An indium substitutional on gallium in GaSb (uncharged defects, concentration 1×10^20 cm^-3) was studied in HSE06 (partly with r2SCAN force constants) + T-matrix and Boltzmann transport (remark: the same calculation in r2SCAN missed its lab check), where its κ_L at 200 K equals 43.2 W/mK, its κ_L at 400 K equals 22.6 W/mK and its κ_L at 600 K equals 15.0 W/mK. A boron substitutional on silicon in β-Si3N4 (P63/m) (charge state -1, free-carrier scattering neglected, defect concentration 1 × 10²⁰ cm⁻³, directionally averaged) was studied in r2SCAN + T-matrix and Boltzmann transport (remark: this method missed its lab check on dopants that give free carriers; the defect's scattering is probably a little low; this method makes the pure crystal's conductivity far too high), where its κ_L at 200 K equals 291 W/mK, its κ_L at 400 K equals 119 W/mK and its κ_L at 600 K equals 73.6 W/mK. Ce on Al's site in wurtzite AlN (P63mc) (charge +1, no free-carrier scattering, 1e20 defects/cm³, averaged over directions) was studied in r2SCAN + T-matrix and Boltzmann transport (remark: this method missed its lab check on dopants that give free carriers; the defect's scattering is probably a little low), where its κ_L at 200 K equals 136 W/mK, its κ_L at 400 K equals 91.4 W/mK and its κ_L at 600 K equals 68.7 W/mK. A lithium substitutional on indium in bixbyite In2O3 (Ia-3) (In(C2) site, q = -2, without phonon-carrier scattering, n_def = 1e20 cm⁻³) was studied in HSE06 (partly with r2SCAN force constants) + T-matrix and Boltzmann transport (remark: the same calculation in r2SCAN missed its lab check on dopants that give free carriers; the defect's scattering is probably a little low; the change in the bonds probably reaches beyond the atoms calculated; rough, as an atom is too loosely held to be harmonic), where its κ_L at 200 K equals 15.0 W/mK, its κ_L at 400 K equals 7.76 W/mK and its κ_L at 600 K equals 5.52 W/mK. Within r2SCAN + T-matrix and Boltzmann transport, B on C's site in C (Fd-3m) (charge -1, no free-carrier scattering, 1e20 defects/cm³) (remark: this method missed its lab check on dopants that give free carriers) is found to have a κ_L at 200 K of 4410 W/mK, a κ_L at 400 K of 1430 W/mK and a κ_L at 600 K of 920 W/mK. A fluorine substitutional on phosphorus in zinc-blende AlP (q = +2, F relaxed off-site, no electron–phonon scattering, defect density 1e20 cm⁻³) was studied in r2SCAN + T-matrix and Boltzmann transport (remark: this method missed its lab check on dopants that give free carriers; the defect's scattering is probably a little low), where its κ_L at 200 K equals 56.6 W/mK, its κ_L at 400 K equals 33.2 W/mK and its κ_L at 600 K equals 24.5 W/mK. Within HSE06 (partly with r2SCAN force constants) + T-matrix and Boltzmann transport, Ge on As's site in zinc-blende InAs (F-43m) (charge -1, no free-carrier scattering, 1e20 defects/cm³) (remark: the same calculation in r2SCAN missed its lab check on dopants that give free carriers; the defect's scattering is probably a little low; the change in the bonds probably reaches beyond the atoms calculated) is found to have a κ_L at 200 K of 38.8 W/mK, a κ_L at 400 K of 17.7 W/mK and a κ_L at 600 K of 10.9 W/mK. Within r2SCAN + T-matrix and Boltzmann transport, an yttrium substitutional on silicon in zinc-blende Ge0.5Si0.5 (ordered model, q = +1, Y relaxed off-site, without phonon–carrier scattering, n_def = 1×10²⁰ cm⁻³) (remark: this method missed its lab check on dopants that give free carriers; rough, as its electronic state depends on the k-points; the real, disordered material conducts heat much less well; sensitive to a small gap between the defect's levels) is found to have a κ_L at 200 K of 40.4 W/mK, a κ_L at 400 K of 25.1 W/mK and a κ_L at 600 K of 19.8 W/mK. Mg on Ga's site in wurtzite GaN (P63mc) (charge -1, no free-carrier scattering, 1e20 defects/cm³, averaged over directions) was studied in PBEsol (partly with r2SCAN force constants) + T-matrix and Boltzmann transport (remark: the same calculation in r2SCAN missed its lab check on dopants that give free carriers; the defect's scattering is probably a little low), where its κ_L at 200 K equals 247 W/mK, its κ_L at 400 K equals 116 W/mK and its κ_L at 600 K equals 77.0 W/mK. A magnesium substitutional on zinc in rhombohedral ZnInGaO4 (R3m) (ordered structural model, uncharged defects at 1 × 10²⁶ m⁻³, orientation-averaged) was studied in HSE06 (partly with r2SCAN force constants) + T-matrix and Boltzmann transport (remark: the same calculation in r2SCAN missed its lab check; the real, disordered material conducts heat much less well), where its κ_L at 200 K equals 41.2 W/mK, its κ_L at 400 K equals 17.0 W/mK and its κ_L at 600 K equals 10.8 W/mK. V_P in InP (net charge +1 per defect, number density 1 x 10^20/cm^3, scattering by free charge carriers excluded) was studied in HSE06 (partly with r2SCAN force constants) + T-matrix and Boltzmann transport (remark: the same calculation in r2SCAN missed its lab check on dopants that give free carriers; the defect's scattering is probably a little low; a lower structure may have been missed; this charge state may not be the stable one), where its κ_L at 200 K equals 19.9 W/mK, its κ_L at 400 K equals 12.6 W/mK and its κ_L at 600 K equals 9.41 W/mK. Within PBEsol (partly with r2SCAN force constants) + T-matrix and Boltzmann transport, a carbon substitutional on oxygen in tetragonal GeO2 (uncharged defects at 1E20/cm3, mean over crystal directions) (remark: the same calculation in r2SCAN missed its lab check; the change in the bonds probably reaches beyond the atoms calculated) is found to have a κ_L at 200 K of 61.0 W/mK, a κ_L at 400 K of 27.9 W/mK and a κ_L at 600 K of 18.2 W/mK. A sodium interstitial defect in 4H-SiC (4H polytype, +1 charge state, defect concentration 1×10²⁰ cm⁻³, free-carrier scattering neglected, directionally averaged) was studied in PBEsol (partly with r2SCAN force constants) + T-matrix and Boltzmann transport (remark: the same calculation in r2SCAN missed its lab check on dopants that give free carriers; the defect's scattering is probably a little low; from a small supercell, whose images affect the defect strongly), where its κ_L at 200 K equals 529 W/mK, its κ_L at 400 K equals 193 W/mK and its κ_L at 600 K equals 122 W/mK. Within PBEsol (partly with r2SCAN force constants) + T-matrix and Boltzmann transport, a chromium substitutional on aluminum in α-Al2O3 (R-3c) (neutral defect with 3 unpaired electrons, concentration 1 × 10²⁰ cm⁻³, directionally averaged) (remark: the same calculation in r2SCAN missed its lab check; leaves out scattering by the defect's spin or reorientation) is found to have a κ_L at 200 K of 63.4 W/mK, a κ_L at 400 K of 24.1 W/mK and a κ_L at 600 K of 15.4 W/mK. An oxygen substitutional on phosphorus in cubic BP (q = -1, O relaxed off-site, no electron–phonon scattering, defect density 1e20 cm⁻³) was studied in r2SCAN + T-matrix and Boltzmann transport (remark: this method missed its lab check on dopants that give free carriers), where its κ_L at 200 K equals 250 W/mK, its κ_L at 400 K equals 121 W/mK and its κ_L at 600 K equals 87.9 W/mK. A zirconium substitutional on magnesium in MgO (net charge +2 per defect, number density 1 x 10^20/cm^3, scattering by free charge carriers excluded) was studied in r2SCAN + T-matrix and Boltzmann transport (remark: this method missed its lab check on dopants that give free carriers; the defect's scattering is probably a little low), where its κ_L at 200 K equals 57.5 W/mK, its κ_L at 400 K equals 30.3 W/mK and its κ_L at 600 K equals 20.3 W/mK. A substitutional sulfur dopant in Ge (q = +1, 1 unpaired spin, defect density 1e20 cm⁻³, without phonon-carrier scattering) was studied in r2SCAN + T-matrix and Boltzmann transport (remark: this method missed its lab check on dopants that give free carriers; leaves out scattering by the defect's spin or reorientation; sensitive to a small gap between the defect's levels), where its κ_L at 200 K equals 42.0 W/mK, its κ_L at 400 K equals 25.4 W/mK and its κ_L at 600 K equals 18.3 W/mK. A nickel interstitial defect in monoclinic HfO2 (charge state +2, free-carrier scattering neglected, defect concentration 1 × 10²⁰ cm⁻³, directionally averaged) was studied in HSE06 (partly with r2SCAN force constants) + T-matrix and Boltzmann transport (remark: the same calculation in r2SCAN missed its lab check on dopants that give free carriers; the defect's scattering is probably a little low; the host's anharmonic force constants fit less well than usual), where its κ_L at 200 K equals 17.1 W/mK, its κ_L at 400 K equals 8.60 W/mK and its κ_L at 600 K equals 5.95 W/mK. Zn on Al's site in AlSb (F-43m) (charge -1, no free-carrier scattering, 1e20 defects/cm³) was studied in HSE06 (partly with r2SCAN force constants) + T-matrix and Boltzmann transport (remark: the same calculation in r2SCAN missed its lab check on dopants that give free carriers; the defect's scattering is probably a little low), where its κ_L at 200 K equals 59.2 W/mK, its κ_L at 400 K equals 32.1 W/mK and its κ_L at 600 K equals 21.5 W/mK. alpha-BeO (directionally averaged) was studied in PBEsol (partly with r2SCAN force constants) + Boltzmann transport (3- and 4-phonon and isotope scattering) (remark: not checked against measurements), where its κ_L at 200 K equals 751 W/mK, its κ_L at room temperature equals 371 W/mK, its κ_L at 400 K equals 244 W/mK and its κ_L at 600 K equals 141 W/mK. When it is measured, the thermal conductivity is 250 W/(m K) (wurtzite, ceramic). Within PBEsol (partly with r2SCAN force constants) + T-matrix and Boltzmann transport, a fluorine substitutional on phosphorus in GaP (q = 0, F displaced into an interstitial–vacancy-like geometry, n_def = 1 × 10²⁰ cm⁻³) (remark: the same calculation in r2SCAN missed its lab check; rough, as an atom is too loosely held to be harmonic) is found to have a κ_L at 200 K of 40.6 W/mK, a κ_L at 400 K of 23.3 W/mK and a κ_L at 600 K of 17.1 W/mK. Na on B's site in BN (F-43m) (charge +1, 3 unpaired electrons, no free-carrier scattering, 1e20 defects/cm³) was studied in r2SCAN + T-matrix and Boltzmann transport (remark: this method missed its lab check on dopants that give free carriers; the defect's scattering is probably a little low; leaves out scattering by the defect's spin or reorientation), where its κ_L at 200 K equals 480 W/mK, its κ_L at 400 K equals 293 W/mK and its κ_L at 600 K equals 245 W/mK. Within HSE06 (partly with r2SCAN force constants) + T-matrix and Boltzmann transport, a phosphorus substitutional on nitrogen in InN (uncharged defects at 1E20/cm3, mean over crystal directions) (remark: the same calculation in r2SCAN missed its lab check) is found to have a κ_L at 200 K of 112 W/mK, a κ_L at 400 K of 59.0 W/mK and a κ_L at 600 K of 39.8 W/mK. Si on As's site in cubic BAs (F-43m) (charge -1, no free-carrier scattering, 1e20 defects/cm³) was studied in r2SCAN + T-matrix and Boltzmann transport (remark: this method missed its lab check on dopants that give free carriers), where its κ_L at 200 K equals 351 W/mK, its κ_L at 400 K equals 215 W/mK and its κ_L at 600 K equals 164 W/mK.